Computed values

nickel trifluoride in C2/c / r2SCAN+U / density 4.51 g/cm³ / energy above competing phases 17 meV/atom
RbPrO₂ in R3̄m / DFT (r2SCAN) / density 5.56 g/cm³ / energy above competing phases -106 meV/atom
LiFeF₄ in I4₁/a / r2SCAN+U / density 3.76 g/cm³
La₄Mn₃O₁₂ in I4/m / DFT (PBE) / density 6.57 g/cm³ / energy above competing phases 68 meV/atom / cohesive energy 6.07 eV/atom
HfNi₃H₄ in Pmc2₁ / DFT (r2SCAN) / density 9.74 g/cm³ / energy above competing phases 20 meV/atom / cohesive energy 3.96 eV/atom / states at Fermi level 0.21 per eV per atom
Hf₃Ti₂Os₃ in P6₃/mcm / DFT (r2SCAN) / density 14.40 g/cm³ / cohesive energy 7.10 eV/atom / states at Fermi level 0.80 per eV per atom
K₂PtAs₂ in Cmcm / optB86b-vdW / density 5.12 g/cm³ / energy above competing phases 5 meV/atom
YIr₂In₇ in I4/mmm / DFT (r2SCAN) / density 9.39 g/cm³ / energy above competing phases 13 meV/atom / cohesive energy 3.93 eV/atom / states at Fermi level 0.47 per eV per atom
Eu₈Bi₄H₂O in I4/mmm / r2SCAN+rVV10 / density 8.42 g/cm³ / energy above competing phases 5 meV/atom / cohesive energy 3.79 eV/atom / states at Fermi level 0.25 per eV per atom
CuGaCl4 in P-42c / r2SCAN+rVV10 / density 3.23 g/cm³ / energy above competing phases -34 meV/atom / cohesive energy 3.22 eV/atom
Pd₂OF₂ in C2/c / DFT (r2SCAN) / density 6.60 g/cm³ / cohesive energy 3.62 eV/atom
Li2ZrCl6 in C2/m, no spin / DFT (r2SCAN) / density 2.15 g/cm³ / cohesive energy 3.91 eV/atom [lab value: Li2ZrCl6 (phase not stated): density = 2.5 g/cm³ (298 K)]
KP₂N₃F₂ in P31m / DFT (r2SCAN) / density 2.77 g/cm³ / energy above competing phases -26 meV/atom / cohesive energy 4.48 eV/atom
Mg₂RuPt in Fm3̄m / DFT (r2SCAN) / density 9.50 g/cm³ / energy above competing phases 204 meV/atom / cohesive energy 4.20 eV/atom / states at Fermi level 0.59 per eV per atom
KIn3Br4 in R3m / r2SCAN+rVV10 / density 4.48 g/cm³ / cohesive energy 2.87 eV/atom
Cu₅Ti₂I₁₃ in P1 / r2SCAN+rVV10 / density 5.43 g/cm³ / energy above competing phases 39 meV/atom / cohesive energy 2.95 eV/atom